HSE06 (relaxed in HSE06) run on N_O in low-density a-InGaZnO₄ (5.24 g/cm³), first shell of the O site before the defect is introduced: Ga at 1.82 Å, In at 2.15 and 2.19 Å (remark: a learned potential made the glass; not checked against measurements, and a related check on crystals missed; one site in one model) finished: effective correlation energy U = 0.97 eV
DFT-r2SCAN run on cubic GaN in F4̄3m, cubic, (110) antiphase domain boundary with a lateral shift finished: excess volume per unit fault area, ΔV/A = 0.261 Å
CCSD(T)//PBE0-D3(BJ) run on gas-phase reaction SnH3(OMe) → SnH2(OMe) + H finished: BDE at 298 K = 313.5 kJ mol⁻¹
DFT-r2SCAN run on cubic Cu in Fm3̄m, cubic, substitutional-interstitial Al-C pair (Al on the Cu site), supercell size: 108 sites finished: pair separation r(Al–C) for the most stable structure identified = 4.04 Å
r2SCAN+rVV10 run on amorphous HfO₂ with 6.7 OH/nm², reaction O-H* + Hf(MeCp)2Me(OMe) → O-Hf(MeCp)2(OMe)* + CH4 (Hf(MeCp)2Me(OMe) = methoxo(methyl)bis(methylcyclopentadienyl)hafnium) at a full inhibitor layer of butanethiol (bound by BuSH + OH* → C4H9S* + H2O; 3.3 per nm²), 1.19 nm² surface unit cell (remark: not checked against measurements; a surface atom is drawn up, over an unknown barrier; one patch of a glass that a learned potential made; the separated products may be too high) finished: reaction energy from the separated reactants to the separated products = -0.43 eV
ωB97M-V//ωB97X-D3(BJ) run on gaseous Pt(OH)2, name: dihydroxoplatinum (remark: a ground state's spin is unsure) finished: anion relaxation energy (E_relaxed − E_neutral geometry) = -0.28 eV
DFT-HSE06 run on t-HfO₂ (space group P42/nmc) with 12.5% Ce placed in adjacent cation planes in turn, the planes perpendicular to b of the polar phase, relaxed lattice, Hf₂₈Ce₄O₆₄ simulation cell (remark: not checked against measurements) finished: calculated bandgap energy (counting any defect levels) = 4.20 eV
PBEsol ΔSCF on r2SCAN+rVV10 geometries run on (111) surface of iridium with 25% of its fcc hollows occupied by oxygen in a 2×2 superstructure, C atom (in C2H5Zn; bonded to 3 H and C) of reacted ZnEt2 (split into C2H5Zn (on Ir) and C2H5 (on Ir)), surface coverage 0.98 nm⁻² (remark: not checked against measurements; other products may be lower) finished: C 1s binding energy shift relative to C bonded to 3 H and C in gas-phase diethylzinc, after adding the work function of the adsorbate-free surface = -1.01 eV
r2SCAN+rVV10 on rev-vdW-DF2 geometries run on bare Mo(110), ordered monolayer of the phosphonic acid C12H24F3O3P (R-PO(OH)2 → RPO3H* + ½ H2, R = 12,12,12-trifluorododecyl), 4.77 molecules per nm², 1 per cell (remark: not checked against measurements) finished: ΔE_rxn per molecule (vs uncoated surface + gas, negative if favourable) = -4.10 eV, bare-surface work function Φ_0 = 4.76 eV
optB88-vdW//rev-vdW-DF2 run on dissociation of adsorbed SiH₃I into adsorbed SiH₃ and an adsorbed I atom on Si-terminated PtSi(011) (axes b < a < c) (remark: the same calculation in rev-vdW-DF2 missed its lab check) finished: E_TS − E_IS, with the adsorbed reactant as initial state = 0.14 eV, saddle-point energy with respect to the gaseous reactant = -0.38 eV
transition-state theory on rev-vdW-DF2//r2SCAN+rVV10 run on amorphous SiO₂ with a surface OH density of 4.1 nm⁻², reaction O-H* + SiH2Me2 → O-SiHMe2* + H2 (first ligand exchange), 1.45 nm² surface cell (remark: r2SCAN+rVV10 missed its lab check on barriers; one patch of a glass that a learned potential made) finished: log10(k_f/s⁻¹) at 300 °C starting from the adsorbed pre-reaction complex = 0.2, log10(k_f/s⁻¹) at 400 °C starting from the adsorbed pre-reaction complex = 2.0
harmonic transition-state theory on rev-vdW-DF2 run on reaction Mo((CH3)3CN)2(NH2)* → Mo((CH3)3CN)2(NH)* + H* on Mo/N-terminated β-Mo2N(001) (remark: this method missed its lab check on barriers; the program warned about an electronic state) finished: log10 of the forward rate coefficient in s⁻¹ at 200 °C = 3.5, log10 of the forward rate coefficient in s⁻¹ at 300 °C = 5.3, log10 of the forward rate coefficient in s⁻¹ at 400 °C = 6.6, log10 of the reverse rate coefficient in s⁻¹ per surface site at 300 °C, for unit coverages of the reacting species = 2.8